Calculated properties

Pt<sub>2</sub>Al<sub>3</sub> (P-3m1, No. 164) (uniaxial [0001] strain of +2.4%) was studied in DFT (LDA), where its DOS near E<sub>F</sub> (about ±0.2 eV) equals 0.167 states/eV per atom, its strain energy equals 7.003 meV per atom and its uniaxial stress σ (positive in tension) equals 5.843 GPa.
InB<sub>2</sub>P<sub>2</sub>Sb (P3m1, No. 156) was studied in vdW-DF3-opt1, where its DOS near E<sub>F</sub> (about ±0.2 eV) equals 0.158 states/eV per atom.
Measurements on CoO (Fm-3m) find an ordered moment of 3.8 μB (for Co, bulk). cubic cobaltous oxide (Fm-3m, No. 225) was studied in DFT (LDA) (remark: not the ground state), where its DOS near E<sub>F</sub> (about ±0.2 eV) equals 1.989 states/eV per atom, its average band velocity magnitude at E<sub>F</sub> equals 1.555 10⁵ m/s, its spin polarisation in the vicinity of the Fermi level equals -67.57 % and its largest on-site spin moment equals 2.198 Bohr magnetons.
As measured, MnS2 (pyrite, Pa-3) has an ordered moment of 5 μB (for Mn). Within DFT-PBEsol, manganese disulphide (P4<sub>2</sub>/mnm, No. 136) is found to have a DOS near E<sub>F</sub> (about ±0.2 eV) of 0.662 states/eV per atom and a largest on-site spin moment of 1.929 Bohr magnetons.
Within DFT (LDA), Sc<sub>3</sub>RhPd<sub>2</sub>Ga<sub>3</sub> (P-62m, No. 189) is found to have a DOS near E<sub>F</sub> (about ±0.2 eV) of 0.689 states/eV per atom.
Within AM05, SrZnSn<sub>2</sub> (Cmcm, No. 63) is found to have a DOS near E<sub>F</sub> (about ±0.2 eV) of 0.277 states/eV per atom.
Within DFT-PBEsol, AuCuAgSn (Ama2, No. 40) is found to have a DOS near E<sub>F</sub> (about ±0.2 eV) of 0.271 states/eV per atom.
Within DFT (LDA), IrNi<sub>3</sub>Cu<sub>4</sub> (Cmm2, No. 35) is found to have a DOS near E<sub>F</sub> (about ±0.2 eV) of 1.299 states/eV per atom, a spin polarisation in the vicinity of the Fermi level of -21.78 % and a largest on-site spin moment of 0.195 Bohr magnetons.
TiVCo<sub>4</sub> (F-43m, No. 216) was studied in DFT-PBEsol, where its DOS near E<sub>F</sub> (about ±0.2 eV) equals 1.710 states/eV per atom, its spin polarisation in the vicinity of the Fermi level equals -0.43 % and its largest on-site spin moment equals 0.179 Bohr magnetons.
Within DFT-PBEsol, Ca<sub>3</sub>ScAu<sub>4</sub> (P4/mmm, No. 123) (-4.5% biaxial strain parallel to (001)) is found to have a DOS near E<sub>F</sub> (about ±0.2 eV) of 0.648 states/eV per atom and an average in-plane normal stress (+ tensile, − compressive) of -4.430 GPa.
Within DFT-PBEsol, MgIn<sub>2</sub>GeN<sub>4</sub> (Pmm2, No. 25) is found to have a DOS near E<sub>F</sub> (about ±0.2 eV) of 0.052 states/eV per atom.
Within DFT (LDA), CrRu2ZnN (P4/mmm) is found to have a DOS near E<sub>F</sub> (about ±0.2 eV) of 0.788 states/eV per atom, a spin polarisation in the vicinity of the Fermi level of 27.27 % and a largest on-site spin moment of 1.578 Bohr magnetons.
BaEu<sub>4</sub>Y<sub>4</sub> (I4/mmm, No. 139) was studied in DFT (LDA), where its DOS near E<sub>F</sub> (about ±0.2 eV) equals 1.707 states/eV per atom, its spin polarisation in the vicinity of the Fermi level equals 15.59 % and its largest on-site spin moment equals 6.823 Bohr magnetons.
Within vdW-DF-cx, FeCu<sub>2</sub>Au (R-3m, No. 166) (constrained to the FePd<sub>2</sub>Au lattice) is found to have a DOS near E<sub>F</sub> (about ±0.2 eV) of 0.647 states/eV per atom, an average band velocity magnitude at E<sub>F</sub> of 4.488 10⁵ m/s, a spin polarisation in the vicinity of the Fermi level of -51.85 % and a largest on-site spin moment of 2.828 Bohr magnetons.
BaCo<sub>3</sub>Cu<sub>2</sub> (P6/mmm, No. 191) was studied in HSEsol, where its DOS near E<sub>F</sub> (about ±0.2 eV) equals 0.292 states/eV per atom, its spin polarisation in the vicinity of the Fermi level equals -21.35 %, its G<sub>H</sub> equals 34.00 GPa, its polycrystalline Young's modulus (Hill) equals 89.37 GPa, its second-order elastic constant C<sub>11</sub> equals 125.5 GPa and its second-order elastic constant C<sub>12</sub> equals 67.78 GPa.
Within DFT-HSE06, AlB<sub>2</sub>N<sub>2</sub>P (Imm2, No. 44) is found to have a DOS near E<sub>F</sub> (about ±0.2 eV) of 0.100 states/eV per atom.
Within DFT (LDA), W (Fm-3m) is found to have a DOS near E<sub>F</sub> (about ±0.2 eV) of 1.216 states/eV per atom and an average band velocity magnitude at E<sub>F</sub> of 5.046 10⁵ m/s.
HfTaS2Se2 (C2/m) (-2.25% biaxial strain in the (100) plane, other dimensions held) was studied in r²SCAN+D3(BJ), where its DOS near E<sub>F</sub> (about ±0.2 eV) equals 0.314 states/eV per atom, its strain energy equals 13.62 meV per atom and its average in-plane normal stress (+ tensile, − compressive) equals -4.492 GPa.
Within r²SCAN+SOC, Cu<sub>4</sub>AgAl<sub>5</sub> (P4/mmm, No. 123) is found to have a DOS near E<sub>F</sub> (about ±0.2 eV) of 0.302 states/eV per atom.
Within DFT-PBEsol, ScCu<sub>2</sub>TaO<sub>6</sub> (R3, No. 146) (remark: doubtful) is found to have a DOS near E<sub>F</sub> (about ±0.2 eV) of 0.427 states/eV per atom, a spin polarisation in the vicinity of the Fermi level of -62.62 %, a G<sub>H</sub> of 32.71 GPa, a polycrystalline Young's modulus (Hill) of 92.66 GPa, a second-order elastic constant C<sub>11</sub> of 255.6 GPa and a second-order elastic constant C<sub>12</sub> of 169.5 GPa.
Within revTPSS, Ti<sub>2</sub>RuSi<sub>2</sub> (P4/mbm, No. 127) (under uniaxial strain of -2.4% in the [100] direction, other dimensions fixed) is found to have a DOS near E<sub>F</sub> (about ±0.2 eV) of 0.563 states/eV per atom.
Within DFT-PBEsol, In4Sb (P-3m1) (on the lattice of In4Bi) is found to have a DOS near E<sub>F</sub> (about ±0.2 eV) of 0.436 states/eV per atom.
Within DFT-PBEsol, Pd<sub>3</sub>Ni<sub>5</sub> (Cmmm, No. 65) is found to have a DOS near E<sub>F</sub> (about ±0.2 eV) of 1.628 states/eV per atom, a spin polarisation in the vicinity of the Fermi level of -77.79 % and a largest on-site spin moment of 0.765 Bohr magnetons.
SbSO (I4/mmm, No. 139) (under an applied pressure of 2 GPa) was studied in DFT-r2SCAN, where its DOS near E<sub>F</sub> (about ±0.2 eV) equals 0.069 states/eV per atom.
SrPt<sub>2</sub>P<sub>2</sub> (I4/mmm, No. 139) was studied in DFT-r2SCAN, where its DOS near E<sub>F</sub> (about ±0.2 eV) equals 0.365 states/eV per atom.
Sc<sub>5</sub>Co<sub>4</sub>Pd (P4/mmm, No. 123) was studied in DFT-r2SCAN, where its DOS near E<sub>F</sub> (about ±0.2 eV) equals 0.497 states/eV per atom.
Within DFT-HSE06, La<sub>3</sub>Cu<sub>2</sub>Li<sub>4</sub> (C2/m, No. 12) is found to have a DOS near E<sub>F</sub> (about ±0.2 eV) of 0.603 states/eV per atom.
Ba3Ga4Ge2 (C2/m) (on the lattice of Ba3Ga4Si2) was studied in DFT-r2SCAN, where its DOS near E<sub>F</sub> (about ±0.2 eV) equals 0.391 states/eV per atom.
Within DFT-PBEsol, GaCoF<sub>6</sub> (R-3, No. 148) (remark: doubtful: the average over energy may be far from the value at the Fermi level itself, and can even change the other way) is found to have a DOS near E<sub>F</sub> (about ±0.2 eV) of 0.767 states/eV per atom.
Ca<sub>3</sub>MgZn<sub>2</sub>N<sub>2</sub>Sb<sub>2</sub> (Pm, No. 6) was studied in vdW-DF3-opt1, where its DOS near E<sub>F</sub> (about ±0.2 eV) equals 0.049 states/eV per atom.
Zr<sub>5</sub>In<sub>2</sub>Sn (I4/mmm, No. 139) was studied in DFT-PBEsol, where its DOS near E<sub>F</sub> (about ±0.2 eV) equals 0.888 states/eV per atom.
IrAg7 (Fm-3m) (at 6 GPa) was studied in HLE17, where its DOS near E<sub>F</sub> (about ±0.2 eV) equals 0.290 states/eV per atom.